Calculated properties

We ran r2SCAN on Zr₁₂Co₄As₁₃ (P3̄m1) and found that its area-weighted mean surface energy from the Wulff construction is 0.55 J/m2, its area fraction of the dominant facet family in the Wulff shape is 73 %, its flatness of the Wulff construction is 4.83, its elongation of the Wulff shape is 1, its sphericity of the equilibrium crystal shape is 0.61 and its energy of formation of a 5 nm nanocrystal is -0.929 eV/atom.
When Fe2ReIn (Cmcm) is calculated with r2SCAN, the area-weighted mean surface energy from the Wulff construction is 0.74 J/m2, the area fraction of the dominant facet family in the Wulff shape is 74 %, the flatness of the Wulff construction is 5.25, the elongation of the Wulff shape is 1, the sphericity of the equilibrium crystal shape is 0.60 and the energy of formation of a 5 nm nanocrystal is 0.205 eV/atom.
We ran r2SCAN+rVV10 on BaCu₂O₄ (Pnma) and found that its area-weighted mean surface energy from the Wulff construction is 0.64 J/m2, its area fraction of the dominant facet family in the Wulff shape is 43 %, its flatness of the Wulff construction is 1.12, its elongation of the Wulff shape is 2.24, its sphericity of the equilibrium crystal shape is 0.76 and its energy of formation of a 5 nm nanocrystal is -1.344 eV/atom.
When NaC₄Bi₂Se (P2/m) is calculated with r2SCAN+rVV10, the area-weighted mean surface energy from the Wulff construction is 0.37 J/m2, the area fraction of the dominant facet family in the Wulff shape is 81 %, the flatness of the Wulff construction is 7.73, the elongation of the Wulff shape is 1.07 and the sphericity of the equilibrium crystal shape is 0.49.